Computed values

According to r2SCAN+rVV10, C₄H₆CuO₅ (Pmn2₁, no. 31) has an elastic constant (C11) of 79.4 GPa, an elastic constant (C12) of 14.9 GPa, an elastic constant (C13) of 24.0 GPa, an elastic constant (C22) of 26.4 GPa, an elastic constant (C23) of 12.1 GPa and an elastic constant (C33) of 24.8 GPa. At the GW (G₀W₀@r2SCAN) level, Ba₄ZrO₆ (R3̄c, no. 167) shows a calculated least direct gap of 4.99 eV, a quasiparticle weight at valence top of 0.76, a quasiparticle weight at conduction bottom of 0.83, a calculated band gap with spin-orbit coupling of 4.99 eV and a calculated least direct gap with spin-orbit coupling of 4.99 eV. According to DFT (r2SCAN), MnPd₁₄In (P4/mmm, no. 123) has a formation energy of -0.2 eV per atom. At the r2SCAN+U level, PbCrReO6 (P312) shows an energy above hull of 44 meV/atom, a density of 7.43 g/cm³ and a formation energy with spin-orbit coupling of -1.848 eV/atom.